[one-shot HSE06 on r2SCAN+rVV10 orbitals and geometries] unsupported (111) nanosheet comprising 6 cationic layers of orthorhombic Pca21-HfO₂, polar axis c, with 1 × (OH⁻ added on the positive face and H⁺ added on the negative face), doped with 1 Ti for Hf per 45 Å² cell, dopants in the middle layers (remark: not checked against measurements; sensitive to the arrangement of H; the k-mesh can miss a band edge): IE (positive polar face) = 7.29 eV, IE of the P⁻ face = 6.79 eV, electron affinity (positive polarization face) = 2.64 eV, E_ea (negatively polarised face) = 2.14 eV, calculated band-gap energy (counting any surface states) = 4.65 eV
[one-shot HSE06 on r2SCAN+rVV10 orbitals and geometries] isolated TiO₂(100) slab of 6 cation planes built from the α-PbO₂-like Pbcn phase, indexed in a 4.5 × 5.5 × 4.9 Å basis, double-sided H₂O adsorption, 3 per side per 27 Å² cell (remark: this method missed its lab check; some molecules are loosely bound and turn easily; sensitive to the arrangement of H; the k-mesh can miss a band edge): average bulk-referenced IP of the two surfaces = 7.99 eV
[r2SCAN+rVV10] free-standing (110) thin film of cubic zinc blende GaN (space group F-43m), 10 cation layers thick, 2×2 slab supercell, top and bottom each binding 3 H₂O per 57 Å² cell, (hkl) in the 4.5 × 4.5 × 4.5 Å setting (remark: the same calculation in HSE06 missed its lab check; sensitive to the arrangement of H; the k-mesh can miss a band edge): average bulk-referenced IP of the two surfaces = 5.90 eV
[one-shot HSE06 on r2SCAN+rVV10 orbitals and geometries] a free-standing (-111) film of 6 cation layers cut from monoclinic (P21/c) Hf0.5Zr0.5O2, Hf and Zr in alternate planes, with 2 H2O taken up on each face, doped with 2 La for Hf and 1 O vacancy per 44 Å² cell, dopants in the middle layers (remark: not checked against measurements; sensitive to the arrangement of H; the k-mesh can miss a band edge): surface ionization energy, face with the higher undoped-film vacuum level = 7.12 eV, ionization potential, face with the lower vacuum level before doping = 7.40 eV, EA of the face with the higher vacuum level before doping = 2.24 eV, E_A at the face with the lower vacuum level prior to doping = 2.52 eV, calculated band-gap energy (counting any surface states) = 4.88 eV
[one-shot HSE06 on r2SCAN+rVV10 orbitals and geometries] a free-standing (011) film of 8 cation layers cut from non-polar orthorhombic (Pbcn) HfO2, indexed on a 4.9 × 5.7 × 5.2 Å cell, with 3 H2O taken up on each face per 38 Å² cell (remark: this method missed its lab check; sensitive to the arrangement of H; the k-mesh can miss a band edge): average bulk-referenced IP of the two surfaces = 7.45 eV
[HSE06 on r2SCAN+rVV10 geometries] unsupported (100) thin film of fluorite-structured CeO₂ (Fm-3m) with 6 cation layers, HF uptake: 1 per 29 Å² per face (remark: not checked against measurements; sensitive to the arrangement of H; the k-mesh can miss a band edge): ionisation potential averaged over the two faces = 8.30 eV, χ (mean of both faces) = 4.79 eV, calculated band-gap energy (counting any surface states) = 3.51 eV
[HSE06 on r2SCAN+rVV10 geometries] a free-standing (100) film of 6 cation layers cut from antipolar orthorhombic (Pbca) Hf0.5Zr0.5O2, indexed on a 10.0 × 5.2 × 5.1 Å cell, Hf and Zr in alternate planes, with 2 HF taken up on each face per 27 Å² cell (remark: this method missed its lab check; sensitive to the arrangement of H; the k-mesh can miss a band edge): average bulk-referenced IP of the two surfaces = 8.90 eV
[r2SCAN+rVV10] a free-standing (001) film of 6 cation layers cut from monoclinic (P21/c) ZrO2, 2×1 cell, bare, doped with 1 Y for Zr and 1 interstitial H per 54 Å² cell, dopants in the outermost cation layer (remark: not checked against measurements; the k-mesh can miss a band edge): IP (surface near the dopants) = 6.88 eV, ionization energy at the surface far from the dopants = 8.11 eV, E_vac − E_CBM at the surface near the dopants = 2.63 eV, E_vac − E_CBM at the far surface = 3.86 eV, calculated band-gap energy (counting any surface states) = 4.25 eV
[one-shot HSE06 on r2SCAN+rVV10 orbitals and geometries] 6-cation-layer rutile (P42/mnm) TiO₂(110) slab in vacuum, Ta,N co-doped 2×1 cell, 1 Ta on Ti and 1 N on O per 38 Å² cell, bare, dopants in the middle layers (remark: not checked against measurements; the k-mesh can miss a band edge): IP (surface with the higher vacuum level) = 8.00 eV, ionisation energy on the lower-vacuum-level side = 7.87 eV
[one-shot HSE06 on r2SCAN+rVV10 orbitals and geometries] freestanding ZrO₂ membrane with (001) faces and 6 cation layers, derived from the monoclinic P21/c polymorph, 2×1 cell, bare, 1 Sn_Zr per 54 Å² cell, dopants in the outermost cation layer (remark: not checked against measurements; the k-mesh can miss a band edge): IP (surface near the dopants) = 9.06 eV, ionization energy at the surface far from the dopants = 8.79 eV, E_vac − E_CBM at the surface near the dopants = 4.26 eV, E_vac − E_CBM at the far surface = 3.99 eV, calculated band-gap energy (counting any surface states) = 4.80 eV
[r2SCAN+rVV10] a free-standing (101) film of 12 cation layers cut from polar orthorhombic (Pca21) ZrO2, polar axis c, bare, faces named by its polarization as cut (remark: not checked against measurements; the film left that phase as it relaxed, and what it became depends on the search; the k-mesh can miss a band edge): IE (positive polar face) = 5.78 eV, IE of the P⁻ face = 5.77 eV, electron affinity (positive polarization face) = 1.83 eV, E_ea (negatively polarised face) = 1.82 eV
[one-shot HSE06 on r2SCAN+rVV10 orbitals and geometries] a free-standing (100) film of 6 cation layers cut from polar orthorhombic (Pca21) ZrO2, polar axis c, 1×2 cell, bare, doped with 1 Mg for Zr and 1 O vacancy per 51 Å² cell, dopants in the second cation layer (remark: not checked against measurements; the k-mesh can miss a band edge): IP (surface near the dopants) = 8.55 eV, ionization energy at the surface far from the dopants = 8.36 eV, E_vac − E_CBM at the surface near the dopants = 3.33 eV, E_vac − E_CBM at the far surface = 3.13 eV, calculated band-gap energy (counting any surface states) = 5.22 eV
[one-shot HSE06 on r2SCAN+rVV10 orbitals and geometries] a free-standing (110) film of 6 cation layers cut from rutile (P42/mnm) GeO2, 2×1 cell, bare (remark: not checked against measurements; the k-mesh can miss a band edge): ionisation potential averaged over the two faces = 9.08 eV, χ (mean of both faces) = 5.74 eV, calculated band-gap energy (counting any surface states) = 3.34 eV
[one-shot HSE06 on r2SCAN+rVV10 orbitals and geometries] a free-standing (100) film of 6 cation layers cut from polar orthorhombic (Pca21) Hf0.5Zr0.5O2, polar axis c, Hf and Zr in alternate planes, 1×2 cell, bare, doped with 1 Zn for Hf and 1 O vacancy per 51 Å² cell, dopants in the outermost cation layer at the face with the lower vacuum level before doping (remark: not checked against measurements; the k-mesh can miss a band edge): surface ionization energy, face with the higher undoped-film vacuum level = 8.36 eV, ionization potential, face with the lower vacuum level before doping = 8.17 eV, EA of the face with the higher vacuum level before doping = 3.03 eV, E_A at the face with the lower vacuum level prior to doping = 2.84 eV, calculated band-gap energy (counting any surface states) = 5.33 eV
[r2SCAN+rVV10] free-standing (0001) La₂O₃ slab (hexagonal, P-3m1) comprising 4 cation layers, 2×2 slab supercell, top and bottom each binding 1 NH₃ per 53 Å² cell, (hkl) in the 3.9 × 3.9 × 6.1 Å setting (remark: the same calculation in HSE06 missed its lab check; sensitive to the arrangement of H; the k-mesh can miss a band edge): average bulk-referenced IP of the two surfaces = 4.57 eV
[r2SCAN+rVV10] unsupported (111) nanosheet comprising 6 cationic layers of orthorhombic Pca21-HfO₂, polar axis c, with 1 × (OH⁻ added on the positive face and H⁺ added on the negative face), doped with 1 Si for Hf per 45 Å² cell, dopants in the middle layers (remark: not checked against measurements; sensitive to the arrangement of H; the k-mesh can miss a band edge): IE (positive polar face) = 6.53 eV, IE of the P⁻ face = 5.63 eV, electron affinity (positive polarization face) = 2.40 eV, E_ea (negatively polarised face) = 1.50 eV, calculated band-gap energy (counting any surface states) = 4.13 eV